Within DFT-r2SCAN, CrB-type calcium monosilicide is found to have a crystallographic density Dx of 2.39 g cm⁻³, a signed distance to the hull of all other phases (positive above) of -62 meV atom⁻¹, a cohesive energy Ec of 3.98 eV atom⁻¹ and a N(EF) of 0.37 per eV per atom. Measurements on it find a density of 2.39 g/cm³ (orthorhombic, 298 K).
Within r²SCAN+rVV10, cubic thorium monophosphide [#225] is found to have a crystallographic density Dx of 8.72 g cm⁻³, a signed distance to the hull of all other phases (positive above) of -301 meV atom⁻¹, a cohesive energy Ec of 6.73 eV atom⁻¹ and a N(EF) of 0.59 per eV per atom. As measured, ThP (Fm-3m) has a density of 8.81 g/cm³ (cubic) and a cohesive energy of 1270 kJ/mol (heats of formation).
Within r²SCAN+rVV10, PtZrS4 [P-3m1] is found to have a crystallographic density Dx of 5.54 g cm⁻³, a signed distance to the hull of all other phases (positive above) of 22 meV atom⁻¹ and a cohesive energy Ec of 5.18 eV atom⁻¹.
Within DFT-r2SCAN, LaRuGaGe2 [Imm2] is found to have a crystallographic density Dx of 7.51 g cm⁻³, a signed distance to the hull of all other phases (positive above) of 53 meV atom⁻¹, a cohesive energy Ec of 4.80 eV atom⁻¹ and a N(EF) of 0.46 per eV per atom.
Within DFT-PBE, tetragonal dinickel silicide [#139] is found to have a crystallographic density Dx of 7.31 g cm⁻³, a signed distance to the hull of all other phases (positive above) of 118 meV atom⁻¹, a cohesive energy Ec of 5.12 eV atom⁻¹ and a N(EF) of 0.46 per eV per atom. As measured, Ni2Si (Pnma) has a density of 7.2 g/cm³ (290 K).
Within DFT-r2SCAN, calcite-type scandium borate is found to have a crystallographic density Dx of 3.44 g cm⁻³, a signed distance to the hull of all other phases (positive above) of -18 meV atom⁻¹ and a cohesive energy Ec of 7.02 eV atom⁻¹. Experimentally, it has a density of 3.45 g/cm³ (calcite type).
Within r²SCAN+rVV10, trigonal YGaI [#164] is found to have a crystallographic density Dx of 5.53 g cm⁻³, a signed distance to the hull of all other phases (positive above) of -72 meV atom⁻¹, a cohesive energy Ec of 4.17 eV atom⁻¹ and a N(EF) of 0.21 per eV per atom.
monoclinic Lu₂Hf [#12] was studied in DFT-r2SCAN, where its crystallographic density Dx equals 11.11 g cm⁻³, its signed distance to the hull of all other phases (positive above) equals 60 meV atom⁻¹, its cohesive energy Ec equals 4.95 eV atom⁻¹ and its N(EF) equals 0.84 per eV per atom.
rhombohedral LiPbCl₃ [#161] was studied in r²SCAN+rVV10, where its crystallographic density Dx equals 4.50 g cm⁻³, its signed distance to the hull of all other phases (positive above) equals 36 meV atom⁻¹ and its cohesive energy Ec equals 3.42 eV atom⁻¹.
trigonal LiTiTe₂ [#164] was studied in r²SCAN+rVV10, where its crystallographic density Dx equals 5.49 g cm⁻³, its signed distance to the hull of all other phases (positive above) equals 0 meV atom⁻¹, its cohesive energy Ec equals 3.87 eV atom⁻¹ and its N(EF) equals 0.28 per eV per atom.
Within DFT-r2SCAN, tetragonal HfNi₂Si₂ [#139] is found to have a crystallographic density Dx of 8.76 g cm⁻³, a signed distance to the hull of all other phases (positive above) of -8 meV atom⁻¹, a cohesive energy Ec of 5.78 eV atom⁻¹ and a N(EF) of 0.47 per eV per atom.
monoclinic SmTiO₃Cl [#12] was studied in DFT-r2SCAN, where its crystallographic density Dx equals 5.01 g cm⁻³ and its signed distance to the hull of all other phases (positive above) equals -8 meV atom⁻¹.